Formula & Space group & System & Theory & Result \\
\hline
rhombohedral KCrS₂ & R3m, #160 & neutral O interstitial, supercell of 28 atoms & PBEsol & net spin moment of the cell 21 μB; largest spin moment on one atom 2.831 μB \\
triclinic V₃GaO₈ & P1, #1 & Se replacing O (site 6 of 8), 1 out of 24 & r²SCAN & net spin moment of the cell 6 μB \\